First-principles data

transition-state theory on rev-vdW-DF2//r²SCAN+rVV10 (no better than guessing on published processes) run on bare Cu(111) vs. methylated a-SiO2 as a SiOCH model (2.8 nm⁻² Si-CH3, 1.4 nm⁻² OH), initial uptake of bis(ethylcyclopentadienyl)ruthenium after the inhibitor acetic acid (100 Pa; a layer with a one-molecule gap in each cell wherever it stays, which leaves SiOCH with none), precursor partial pressure 10 Pa (remark: this method missed its lab check on sticking probabilities; first steps on ideal surfaces, not a film's selectivity; one patch of a glass that a learned potential made; the limits are for a further step that takes 1 s or no time; the slab may have a lower form; this approach missed its lab check on selectivity; uptake on Cu(111) is rough; uptake on SiOCH may be too high) finished: lower bound on log10(r_uptake on Cu(111) / r_uptake on SiOCH) at 150 °C = 0.4, lower bound on log10(r_uptake on Cu(111) / r_uptake on SiOCH) at 350 °C = 8.9, upper bound for the uptake rate on Cu(111) relative to that on SiOCH, as log10, at 150 °C = 3.3, upper bound for the uptake rate on Cu(111) relative to that on SiOCH, as log10, at 350 °C = 10.4